Simulation summary

DFT (r2SCAN) predicts that VTaK2O6 (No. 99) has an average volume per atom of 12.3 Å^3/atom.